Crystal, System, Method, Remark, Transition level above valence band of GaAs (+3/+2) [eV], Transition level above valence band of GaAs (+2/+1) [eV], Transition level above valence band of GaAs (+1/0) [eV], Transition level above valence band of GaAs (+1/-1) [eV], Transition level above valence band of GaAs (0/-1) [eV]
near-interface V_Ga at HfO₂/GaAs(110), "7.1 Å into the GaAs from interface 2, the lower (110) face of GaAs against HfO2, at a site bonded to 4 As", HISS, one site in one model; a metastable level in HSE06; the defect moves or rebonds away from this site; the same calculation in HSE06 missed its lab check, 0.53, 0.01, 1.09, 0.58, 0.07